Calculated properties

compound & symmetry & system & method & N(E) within ~0.2 eV of E$_{F}$ [states/eV per atom] \\
\hline
Sc3Te2Se2 & C2/m & (110) surface, 11.1 Å film & HISS & 0.212 \\
PtCu3 & I4/mmm & (100) surface, 3.7 Å film & r2SCAN+SOC & 0.511 \\